Calculated properties

With r2SCAN meta-GGA, we obtain for an In atom (bonded to 6 O; 3.97 Å from the defect) at an O vacancy (charge 0; the missing O was bonded to 4 In; nearest metals In at 1.9 Å, In at 2.3 Å, In at 2.6 Å, In at 2.6 Å and In at 2.8 Å) in amorphous oxide with a metal composition of In:Ga:Zn = 3:1:1 (remark: such values missed their lab check, which had only other elements; a learned potential made the glass; it may ionize in a larger cell) a quadrupole coupling C_Q of ¹¹⁵In of -178 MHz and a field-gradient asymmetry η of 0.64.
With HSE06 hybrid DFT, we obtain for the Vac_{Mg}–Ti_{Mg} center in rock-salt MgO (+2 charge state, total spin 1, close to C2v) (remark: HSE06, which gave the structure, may spread the hole too far) a net spin on all the Mg atoms of -0.04 electrons, a net spin on all the O atoms of 2.04 electrons and a net spin on all the Ti atoms of 0.00 electrons.
Calculations on an ordered monolayer of the thiol C12H23F3S (R-SH → RS* + H*, R = 12,12,12-trifluorododecyl, H* on a surface anion) on bare rutile TiO2(110) (areal density 2.61 nm⁻², 1-molecule supercell) with r²SCAN+rVV10 on rev-vdW-DF2 geometries (remark: this kind of calculation missed its lab check; sensitive to the slab's thickness; such changes were mostly too negative) yield a change in work function on coating (the step in the vacuum level, with no band bending) of -0.28 eV.
With r2SCAN meta-GGA, we obtain for an O atom (bonded to 2 In and 2 Ga; to 1 In and 2 Ga without the defect; 3.43 Å from the defect) at interstitial H (charge -1; as H on metal; nearest metals Ga at 1.6 Å, In at 2.1 Å, Ga at 2.8 Å, Ga at 2.8 Å and Ga at 2.8 Å) in amorphous In-Ga oxide (In:Ga = 1:2) (remark: not checked against measurements; a learned potential made the glass; usually not the lowest form at this charge; without the cell's charged background, about 0.2 eV higher per unit of positive charge; with the core hole its sign may differ) an initial-state O 1s binding-energy shift (relative to its element's mean in the defect-free film) of 0.09 eV and an initial-state O 1s binding-energy shift (relative to the same atom without the defect) of 0.10 eV.
Calculations on Au_Ru substitutional defect in amorphous Ru70Ta30 (site-averaged) with RPBE on r²SCAN geometries (remark: the same calculation in r2SCAN missed its lab check; a learned potential made the glass; only 2 sites gave a value; sites were chosen for an easy hop of the host's atom) yield an activation energy of the vacancy hop relative to Ru's own (barrier difference less binding) of -0.59 eV.
Calculations on the aqueous oxidation of the Si-H bond of Si(CH3)3-H (a cluster model of hydrogen-rich SiC or SiCO) by HO2⁻ (3 additional explicit water molecules, 1 M etchant, stepwise oxidation) with ωB97M-V/SMD//B3LYP-D4 (remark: this method missed its lab check; the change with temperature is unreliable) yield a Gibbs energy barrier at 80 °C (largest rise from the reactants or any minimum reached first) of 120.3 kJ/mol and a log10 of the Eyring rate per bond in s⁻¹ (80 °C, 1 mol/L of etchant) of -4.9.
With HSE06 on r²SCAN+rVV10 geometries, we obtain for Zn-Sn co-doped h-BN-like GaN (25% Zn, 25% Sn of cation sites), constrained to be planar (zero stress, one Ga24Zn12Sn12N48 special quasirandom structure (SQS)) (remark: not checked against measurements) a highest filled level relative to the wurtzite phase's (aligned at the anions) of 0.17 eV and a lowest empty level relative to the wurtzite phase's (aligned at the anions) of 0.05 eV.
With DD-PBE0 on HSE06 geometries, we obtain for the Vac_{N}–Li_{Al} center in wurtzite AlN (P63mc, no. 186) (charge -2, spin 1/2, about Cs symmetry, nucleus: Al with 4 N at 1.86 to 1.91 Å, 5.86 Å from the atom with the most spin, mean of 2 alike) (remark: the isotropic part lacks core polarization) an isotropic ²⁷Al hyperfine coupling a of 14.9 MHz and an axial ²⁷Al hyperfine coupling b (A∥ = a + 2b) of 1.32 MHz.